DFT results

| Compound | Space group | System | Method | Remark | Result | expt. |
|---|---|---|---|---|---|---|
| LiBiTeSe | R3m | - | HSE06 with spin-orbit coupling | - | excess of the least direct gap over the band gap by HSE06 with spin-orbit coupling 0.02 eV; narrowing of HSE06's band gap by spin-orbit coupling 0.98 eV | - |
| Mg2Pt3O8 | R-3m | - | r2SCAN meta-GGA | - | net magnetic moment 0.00 μB/atom | - |
| ordered In₀.₆Al₀.₄P | Imm2 | - | derived from a search for surface states (r²SCAN) | may differ on a face or cut of like energy | share of the crystal's semilocal gap that the face keeps 85 % | - |
| AlCuBaNa₂Si₃ | Pmn2₁ | - | r²SCANh | - | calculated band gap 0.79 eV | - |
| Ge2Se3S | I212121 | - | r²SCAN+rVV10 | - | volume 25.4 Å³/atom | - |
| SnGa₂MgN₄ | I4̄2m | - | HSE06 hybrid DFT | - | calculated least direct gap 2.40 eV; calculated band gap with spin-orbit coupling 2.39 eV | - |
| RhPt5Ge2 | P21/m | - | r2SCAN meta-GGA | - | bulk modulus 213 GPa | - |
| CuF₂ | Pnnm | (110) facet | r²SCAN+rVV10 | - | semilocal ionisation energy 7.12 eV; semilocal electron affinity 6.35 eV | - |
| Th₆GdPb₄LiCl₃₆ | P3̄ | - | r²SCAN+rVV10 | - | volume 30.2 Å³/atom | - |
| In₂Ag₂GeSe₆ | Cc | - | HSE06 hybrid DFT | - | calculated least direct gap 1.36 eV; calculated band gap with spin-orbit coupling 1.34 eV | optical gap 1.59 eV (single crystal, 200 K), optical gap 1.55 eV (single crystal, 300 K, at fixed absorption level 300 cm-1, optical transmission) |
| HfTh₂C₂Se₂ | I4₁/acd | - | r2SCAN meta-GGA | - | density 9.37 g/cm³; energy above competing phases 138 meV/atom; cohesive energy 6.78 eV/atom; states at Fermi level 0.02 per eV per atom | - |
| BaC6 | P63/mmc | - | r²SCAN+rVV10 | - | net magnetic moment 0.00 μB/atom | - |
| AlSc₂ZnCuO₆ | P2/m | - | HSE06 hybrid DFT | - | calculated least direct gap 3.70 eV | - |
| Zr₃HfLiNaN₆ | P3₁12 | - | r2SCAN meta-GGA | - | formation energy -1.62 eV/atom | - |
| TiOI₂ | Cmc2₁ | (210) facet | r2SCAN meta-GGA | - | surface energy 0.01 J/m2 | - |
| Al₃HgLiSi₃O₁₂ | P1̄ | (110) facet | r2SCAN meta-GGA | with the H2O split | adsorption energy of H2O on a metal or metalloid ion -2.32 eV; adsorption energy of H2O on a metal or metalloid ion less that of NH3 -0.45 eV | - |
| Os₃Ge₃As₄ | Im3̄m | (211) facet | r²SCAN+rVV10 | - | surface energy 1.01 J/m2 | - |
| AgK | Fm3̄m | - | r²SCAN+rVV10 | - | volume 39.4 Å³/atom | - |
| scheelite-type HfSiO₄ | I4₁/a | interstitial Cu (Cuᵢ) | the study of a defect (r²SCAN, against HSE06's band edges) | - | defect's formation energy in mid-gap, under the growth that favours it 4.89 eV; interstitial's formation energy in mid-gap, from its element 4.89 eV | - |
| Ti₆Au₂N₅ | R3̄m | (0001) facet | r2SCAN meta-GGA | - | surface energy 0.93 J/m2 | - |
| Ti₁₂GeW₂O₃₂ | C2 | - | r²SCAN with spin-orbit coupling | - | spin splitting at the valence edge in r2SCAN 0.000 meV; linear coefficient of the valence edge's spin splitting in r2SCAN 0.00 eV Å; share of Rashba's pattern in the valence edge's spins in r2SCAN 0.00 %; spin splitting at the conduction edge in r2SCAN 7 meV; linear coefficient of the conduction edge's spin splitting in r2SCAN 0.21 eV Å | - |
| TiO₂ | Pbcn | - | HSE06 hybrid DFT | - | calculated band gap 3.60 eV | TiO2 (TiO2(B)): band gap 3.0 eV (n-type) |
| Ga₄PdRh₂ | P4/mmm | - | BEEF-vdW | - | volume 16.1 Å³/atom | - |
| Al₅AgS₈ | R3̄m | - | r²SCAN+rVV10 | - | density 3.22 g/cm³; energy above competing phases 0 meV/atom; cohesive energy 4.48 eV/atom | Ag0.5Al2.5S4 (alloy, spinel, Fd-3m): density 3.26 g/cm³ (X-ray density) |
| Co28Al | I-43m | - | r2SCAN meta-GGA | - | density 8.79 g/cm³; cohesive energy 4.68 eV/atom; states at Fermi level 0.62 per eV per atom | - |
| ordered Ba₀.₅Sr₀.₅O | P4/mmm | - | the study of doping limits (r²SCAN, against HSE06's band edges) | - | p-type doping limit above the valence-band top 0.17 eV; n-type doping limit below the conduction-band bottom 0.23 eV | - |
| Al₂IrV₃ | P6/mmm | - | DFT (PBEsol) | - | density 8.02 g/cm³; energy above competing phases 149 meV/atom; states at Fermi level 0.77 per eV per atom | - |
| AcZr35 | P-6m2 | - | r2SCAN meta-GGA | - | volume 23.9 Å³/atom | - |
| PtRb₂H₄ | P4₂/mnm | (112) facet | r2SCAN meta-GGA | - | surface energy 0.23 J/m2 | - |
| Na₈O₈H₆ | P1̄ | - | r²SCAN+rVV10 | - | density 2.27 g/cm³; cohesive energy 3.48 eV/atom | - |
| wolframite-type MgMoO4 | P2/c | - | r²SCAN+rVV10 | - | shear modulus 38 GPa; Young's modulus 104 GPa | - |
| Bi₈Rh₇Zr₈ | P4̄2m | - | r2SCAN meta-GGA | - | net magnetic moment 0.00 μB/atom | - |